- CaAu5Al [I-4m2, No. 119]: DFT (r2SCAN) reflectance at a wavelength of 450 nm 54 %, reflectance at a wavelength of 550 nm 64 %, reflectance at a wavelength of 633 nm 65 %, reflectance at a wavelength of 650 nm 65 %
- Ag8Au3 [C2/m, No. 12]: DFT (r2SCAN) reflectance at a wavelength of 450 nm 74 %, reflectance at a wavelength of 550 nm 93 %, reflectance at a wavelength of 633 nm 94 %, reflectance at a wavelength of 650 nm 95 %
- UIrB3 [P63/mmc]: DFT (r2SCAN) reflectance at a wavelength of 450 nm 49 %, reflectance at a wavelength of 550 nm 51 %, reflectance at a wavelength of 633 nm 51 %, reflectance at a wavelength of 650 nm 52 %
- Pt2Cu3 [C2/m, No. 12]: DFT (r2SCAN) reflectance at a wavelength of 450 nm 58 %, reflectance at a wavelength of 550 nm 62 %, reflectance at a wavelength of 633 nm 65 %, reflectance at a wavelength of 650 nm 66 %
- Ca6Pd5Pt [Cmmm, No. 65]: DFT (r2SCAN) reflectance at a wavelength of 450 nm 49 %, reflectance at a wavelength of 550 nm 67 %, reflectance at a wavelength of 633 nm 73 %, reflectance at a wavelength of 650 nm 74 %
- InSbTe2 [R3m, No. 160]: r²SCAN+rVV10 reflectance at a wavelength of 450 nm 68 %, reflectance at a wavelength of 550 nm 67 %, reflectance at a wavelength of 633 nm 68 %, reflectance at a wavelength of 650 nm 67 %
- Lu3C2H [Immm, No. 71]: DFT (r2SCAN) reflectance at a wavelength of 450 nm 33 %, reflectance at a wavelength of 550 nm 34 %, reflectance at a wavelength of 633 nm 34 %, reflectance at a wavelength of 650 nm 34 %
- Ir2TaSi [Cmcm]: DFT (r2SCAN) reflectance at a wavelength of 450 nm 51 %, reflectance at a wavelength of 550 nm 53 %, reflectance at a wavelength of 633 nm 55 %, reflectance at a wavelength of 650 nm 55 %